Calculated properties

Crystal & Symmetry & Case & Theory & Remark & Result \\
\hline
ordered Ta$_{0.5}$Nb$_{0.5}$Mo$_4$ & Cmmm, no. 65 & under biaxial strain of -1% in the (001) plane & BEEF-vdW & - & density of states N(E) averaged over approximately E$_F$ ± 0.2 eV 0.496 states/eV per atom; elastic strain energy 4.250 meV per atom; mean in-plane stress σ$_∥$ (positive = tensile) -3.984 GPa \\
CrB$_3$ & R$\bar{3}$m, no. 166 & - & HSE06 hybrid DFT & doubtful: the average over energy may be far from the value at the Fermi level itself, and can even change the other way & density of states N(E) averaged over approximately E$_F$ ± 0.2 eV 0.048 states/eV per atom \\
YPdCu4 & R3m & on the lattice of YPdAu4 & r²SCAN+SOC & - & density of states N(E) averaged over approximately E$_F$ ± 0.2 eV 0.503 states/eV per atom \\
IrPd3 & Pm-3m & - & vdW-DF-cx & - & density of states N(E) averaged over approximately E$_F$ ± 0.2 eV 1.444 states/eV per atom; average Fermi velocity 3.556 10⁵ m/s \\
VSe4 & P4/mcc & on the lattice of NbSe4 & DFT-LDA & - & density of states N(E) averaged over approximately E$_F$ ± 0.2 eV 0.368 states/eV per atom \\
Bi$_2$ErLi$_3$ & P$\bar{3}$m1, no. 164 & - & PBEsol+SOC & - & density of states N(E) averaged over approximately E$_F$ ± 0.2 eV 1.373 states/eV per atom; largest single-site spin moment (m$_{max}$) 2.326 Bohr magnetons; magnitude of the largest atomic orbital magnetic moment 3.176 Bohr magnetons \\
Sn$_2$Cd$_2$HgTe$_5$ & Imm2, no. 44 & - & v2-sregTM & doubtful & density of states N(E) averaged over approximately E$_F$ ± 0.2 eV 0.256 states/eV per atom \\
BaZn & Pm-3m & - & AM05 & - & density of states N(E) averaged over approximately E$_F$ ± 0.2 eV 0.759 states/eV per atom; average Fermi velocity 6.222 10⁵ m/s \\